Simulation summary

pristine (-111) facet of m-ZrO2, F atom (in CF; bonded to C) of reacted CF2 (split into CF (on O and Zr) and F (on Zr)), coverage 0.75 per nm²; HSE06 ΔSCF on r2SCAN+rVV10 geometries (remark: not checked against measurements; other products may be lower); F 1s binding energy shift relative to F bonded to C in gas-phase CF2: -3.44 eV
clean β-Si3N4(0001) surface, F atom (bonded to Si of the surface) of reacted BF3 (split into BF2 (on N and Si) and F (on Si)), coverage 0.67 per nm²; r2SCAN ΔSCF on r2SCAN+rVV10 geometries (remark: not checked against measurements; the surface is metastable, as it has a lower form; other products may be lower); F 1s binding energy shift relative to F bonded to B in gas-phase BF3: -2.88 eV; initial-state contribution to the F 1s core-level shift relative to F bonded to B in gas-phase BF3: -0.65 eV; final-state contribution to the F 1s core-level shift relative to F bonded to B in gas-phase BF3: -2.23 eV
bare C54-TiSi2(001), F atom (bonded to C; F-C 1.35 Å; one of 2 alike) of intact adsorbed hexafluorobutadiene, coverage 0.64 per nm²; PBEsol ΔSCF on r2SCAN+rVV10 geometries (remark: not checked against measurements; the thin slab distorts; the surface is metastable, as it has a lower form; at best metastable, as a reacted form is lower); ΔEB(F 1s) + Φ(adsorbate-free surface), relative to the average over 2 F bonded to C in gaseous C4F6: -3.22 eV
wurtzite ZnO(10-10) face after fluorination to 11.9 F atoms per nm², F atom (bonded to C; one of 6 alike) of intact adsorbed hexafluoroacetylacetone (enol), coverage 0.75 per nm²; r2SCAN ΔSCF on r2SCAN+rVV10 geometries (remark: not checked against measurements; the surface is metastable, as it has a lower form; at best metastable, as a reacted form is lower; a bond of the surface opens); F 1s binding energy shift with respect to F bonded to C in Hhfac vapor, average of 6 like atoms: 0.08 eV; initial-state part of the F 1s shift (relative to F bonded to C in gaseous Hhfac, a mean over 6 such atoms): 0.95 eV; final-state (screening) part of the F 1s shift (relative to F bonded to C in gaseous Hhfac, a mean over 6 such atoms): -0.87 eV
hexagonal GaN, F–In complex (F_i–In_Ga), charge -1, atom: F with 5 Ga at 2.00 to 2.59 Å, 6 N at 2.32 to 2.46 Å and 1 In at 2.48 Å, part of the defect; HSE06 ΔSCF on r2SCAN geometries (remark: such values missed their lab check, which had only other elements); F 1s binding energy minus that of fluorine substituting for nitrogen in charge state +2: -3.60 eV
bare amorphous InGaZnO4, F atom (in C5HF6O2; bonded to C; one of 6 alike) of reacted hexafluoroacetylacetone (enol) (split into C5HF6O2 (on In and Zn) and H (on O)), coverage 0.86 per nm²; r2SCAN ΔSCF on r2SCAN+rVV10 geometries (remark: not checked against measurements; one small patch, and a learned potential made the glass; other products may be lower); F 1s binding energy shift with respect to F bonded to C in Hhfac vapor, average of 6 like atoms: -0.73 eV; initial-state part of the F 1s shift (relative to F bonded to C in gaseous Hhfac, a mean over 6 such atoms): 0.38 eV; final-state (screening) part of the F 1s shift (relative to F bonded to C in gaseous Hhfac, a mean over 6 such atoms): -1.11 eV
gaseous fluorodimethylaluminium (AlMe2F), F atom (bonded to Al), isolated molecule; CCSD(T) with a fixed core hole on r2SCAN+rVV10 geometries (remark: its lab check passed, but lacked some of these elements); F 1s binding energy shift relative to F bonded to H in gas-phase HF: -2.85 eV
bare bixbyite In2O3(111), F atom (in ClF; bonded to Cl) of reacted ClF3 (split into ClF2 (on In and O) and F (on In)), coverage 0.56 per nm²; r2SCAN ΔSCF on r2SCAN+rVV10 geometries (remark: not checked against measurements; other products may be lower; less sure, as electrons probably drifted into a level that the hole pulls down); F 1s chemical shift referenced to gas-phase ClF3, mean of 3 F bonded to Cl: -2.67 eV; ΔBE_final(F 1s) vs. F bonded to Cl in gas-phase ClF3, averaged over 3 atoms of this kind: -2.12 eV
bare, distorted (100) surface of cubic TaN, F atom (bonded to Ta of the surface; one of 4 alike) of reacted SF4 (split into S (on Ta) and 4 × F (on Ta)), coverage 0.65 per nm²; PBEsol ΔSCF on r2SCAN+rVV10 geometries (remark: not checked against measurements; the thin slab distorts; the surface is metastable, as it has a lower form; the slab is probably too thin, so it may be 0.4 eV off; other products may be lower); ΔEB(F 1s) + Φ(adsorbate-free surface), relative to the average over 4 F bonded to S in gaseous SF4: -6.22 eV
Si(111) slab with every first-layer Si terminated by a single CH3, F atom (bonded to Si of the surface) of reacted ClF3 (split into ClF (with no bond to the surface), CH3F (with CH3 from the slab, with no bond to the surface) and F (on Si)), coverage 0.87 per nm²; PBEsol ΔSCF on r2SCAN+rVV10 geometries (remark: not checked against measurements; other products may be lower); F 1s chemical shift referenced to gas-phase ClF3, mean of 3 F bonded to Cl: -3.68 eV
bare monoclinic HfO2(-111), F atom (in C2F3O2; bonded to C; one of 3 alike) of reacted CF3COOH (split into C2F3O2 (on Hf) and H (on O)), coverage 0.76 per nm²; r2SCAN ΔSCF on r2SCAN+rVV10 geometries (remark: not checked against measurements; other products may be lower); F 1s binding energy shift relative to F bonded to C in gas-phase CF3COOH: -1.36 eV; initial-state contribution to the F 1s core-level shift relative to F bonded to C in gas-phase CF3COOH: -0.35 eV; final-state contribution to the F 1s core-level shift relative to F bonded to C in gas-phase CF3COOH: -1.01 eV
hexagonal GeO2, F–F complex (FO–FO), charge 0, atom: F with 1 Ge at 1.77 Å, part of the defect; HSE06 ΔSCF on r2SCAN geometries (remark: such values missed their lab check, which had only other elements); F 1s binding energy minus that of fluorine substituting for oxygen in charge state +1: -2.16 eV
α-quartz SiO2(10-10) with 7.6 vicinal silanols per nm², F atom (in F5W; bonded to W; accepting an H bond from O; one of 5 alike) of the adsorbed product of the step O-H* + WF6 → O-WF5* + HF, coverage 0.76 per nm²; PBEsol ΔSCF on r2SCAN+rVV10 geometries (remark: not checked against measurements; the product may have lower forms); F 1s binding energy shift relative to F bonded to W in gas-phase WF6: -1.30 eV
W(110) (clean surface), F atom (bonded to W; F-W 1.84 Å; one of 2 alike) of intact adsorbed WF6, coverage 0.88 per nm²; RPBE ΔSCF on r2SCAN+rVV10 geometries (remark: not checked against measurements; at best metastable, as a reacted form is lower); ΔBE(F 1s) vs. F bonded to W in WF6(g) (adsorbate-free surface work function Φ added): -3.72 eV
bare (110) face of NiAl, F atom (bonded to 2 Al of the surface) of reacted SF4 (split into S (on Al and Ni), 2 × F (on Al and Ni) and 2 × F (on Al)), coverage 1.08 per nm²; r2SCAN ΔSCF on r2SCAN+rVV10 geometries (remark: not checked against measurements; other products may be lower); ΔEB(F 1s) + Φ(adsorbate-free surface), relative to the average over 4 F bonded to S in gaseous SF4: -4.14 eV; initial-state part of the F 1s shift (relative to F bonded to S in gaseous SF4, a mean over 4 such atoms, after adding the adsorbate-free surface's work function): -1.03 eV; final-state (screening) part of the F 1s shift (relative to F bonded to S in gaseous SF4, a mean over 4 such atoms, after adding the adsorbate-free surface's work function): -3.11 eV
4H-SiC (P63mc), S on C's site next to interstitial F, 4H polytype, charge +1, on the C site with 4 Si at 1.88 to 1.90 Å, atom: F with 3 Si at 1.91 to 1.93 Å, 1 S at 2.23 Å and 5 C at 2.29 to 2.35 Å, part of the defect; r2SCAN ΔSCF (remark: such values missed their lab check, which had only other elements); F 1s binding energy minus that of fluorine substituting for carbon in charge state +1: -2.08 eV; initial-state term of ΔEB(F 1s) (reference: F on the C site, defect charge +1): -2.00 eV; final-state relaxation contribution to the F 1s BE shift (reference: F on the C sublattice at charge +1): -0.08 eV
gaseous tantalum pentafluoride (TaF5), F atom (bonded to Ta; F-Ta 1.84 Å; one of 3 alike), isolated molecule; all-electron r2SCAN ΔSCF on r2SCAN+rVV10 geometries (remark: its lab check passed, but lacked some of these elements); F 1s binding energy shift relative to F bonded to H in gas-phase HF: -0.82 eV
bare hexagonal La2O3(0001) surface, F atom (in F4S; bonded to S, and to La of the surface; F-S 1.58 Å, F-surface La 3.00 Å) of reacted SF6 (split into F4S (on La) and 2 × F (on La)), coverage 0.83 per nm²; r2SCAN ΔSCF on r2SCAN+rVV10 geometries (remark: not checked against measurements; other products may be lower; a little less sure, as it converged slowly); F 1s binding energy shift relative to F bonded to S in gas-phase SF6: -1.79 eV; final-state contribution to the F 1s core-level shift relative to F bonded to S in gas-phase SF6: -1.79 eV
(2×1)-reconstructed Si0.5Ge0.5(100) with each dimer atom capped by a single Cl, F atom (bonded to Si of the surface) of reacted NF3 (split into FN (on Ge and Si), F (on Si) and F (on Ge)), coverage 0.82 per nm²; PBEsol ΔSCF on r2SCAN+rVV10 geometries (remark: not checked against measurements; one random arrangement of the alloy; other products may be lower); F 1s binding energy shift relative to F bonded to N in gas-phase NF3: -3.39 eV
OH-terminated β-Ga2O3(010) with 5.8 terminal and 5.8 bridging hydroxyls per nm², F atom (in F6Mo; bonded to Mo, and to Ga of the surface; accepting an H bond from O; one of 2 alike) of reacted MoF6 (split into F5MoO (with O from the slab, on Ga) and F (on Ga)), coverage 0.73 per nm²; r2SCAN ΔSCF on r2SCAN+rVV10 geometries (remark: not checked against measurements; other products may be lower); F 1s binding energy shift relative to F bonded to Mo in gas-phase MoF6: -3.45 eV; initial-state contribution to the F 1s core-level shift relative to F bonded to Mo in gas-phase MoF6: -2.58 eV; final-state contribution to the F 1s core-level shift relative to F bonded to Mo in gas-phase MoF6: -0.87 eV
clean Si-Co-Si trilayer-terminated CoSi2(111), F atom (bonded to Ta; one of 3 alike) of intact adsorbed TaF5, coverage 0.91 per nm²; RPBE ΔSCF on r2SCAN+rVV10 geometries (remark: not checked against measurements; partly dissociated, with a bond stretched by over 18%); ΔEB(F 1s) + Φ(adsorbate-free surface), relative to the average over 5 F bonded to Ta in gaseous TaF5: -2.90 eV
bare (111) face of Cu2O, F atom (bonded to Cu of the surface; one of 2 alike) of reacted NF3 (split into NO (with O from the slab, with no bond to the surface) and 3 × F (on Cu)), coverage 0.81 per nm²; HSE06 ΔSCF on r2SCAN+rVV10 geometries (remark: not checked against measurements; another termination may be more stable; the surface is metastable, as it has a lower form; includes a rearrangement of the slab; other products may be lower; less sure, as electrons probably drifted into a level that the hole pulls down); F 1s binding energy shift relative to F bonded to N in gas-phase NF3: -6.98 eV
amorphous Al2O3 with 7.2 OH per nm², F atom (in ClF; bonded to Cl) of reacted ClF3 (split into ClFO (with O from the slab, with no bond to the surface) and 2 × F (on Al)), coverage 0.90 per nm²; r2SCAN ΔSCF on r2SCAN+rVV10 geometries (remark: not checked against measurements; one small patch, and a learned potential made the glass; the surface is metastable, as it has a lower form; other products may be lower; less sure, as electrons probably drifted into a level that the hole pulls down); F 1s chemical shift referenced to gas-phase ClF3, mean of 3 F bonded to Cl: -2.41 eV; ΔBE_final(F 1s) vs. F bonded to Cl in gas-phase ClF3, averaged over 3 atoms of this kind: -1.86 eV
bare (110) face of InP, F atom (in F5W; bonded to W; F-W 1.90 Å; one of 4 alike) of the adsorbed product of the step WF6 → WF5* + F*, coverage 0.68 per nm²; r2SCAN ΔSCF on r2SCAN+rVV10 geometries (remark: not checked against measurements; the product may have lower forms; less sure, as electrons probably drifted into a level that the hole pulls down); F 1s binding energy shift relative to F bonded to W in gas-phase WF6: -3.13 eV; final-state contribution to the F 1s core-level shift relative to F bonded to W in gas-phase WF6: -2.43 eV